Simulation summary

* pristine cobalt (0001) substrate, Si atom (in Cl3Si; bonded to 3 Cl, and to 3 Co of the surface) of the adsorbed product of the step SiCl4 → SiCl3* + Cl*, θ = 1.19 nm⁻²: r2SCAN+rVV10 (remark: the product may have lower forms) shortest Si-Cl bond distance 2.06 angstrom, Si-Cl bond length (max) 2.16 angstrom, shortest Si–Co bond length to the surface 2.18 angstrom, largest Si(adsorbate)–Co(surface) bond distance 2.71 angstrom, height above the topmost non-hydrogen atom of the adsorbate-free surface 2.0 angstrom
* Si(100)-(2×1), with one OH and one H on each dimer, and every OH on the same side of the row, Si atom (in Cl2Si; bonded to 2 Cl, and to O and Si of the surface) of reacted SiCl2 (turned into Cl2HOSi (with OH from the slab, on Si)), coverage 0.85 per nm²: r2SCAN+rVV10 (remark: the surface is metastable, as it has a lower form; other products may be lower) shortest Si-Cl bond distance 2.06 angstrom, Si-Cl bond length (max) 2.08 angstrom, distance from adsorbate Si to the bonded surface O atom 1.62 angstrom, Si–Si bond length to the surface 2.34 angstrom, height above the topmost non-hydrogen atom of the adsorbate-free surface 0.5 angstrom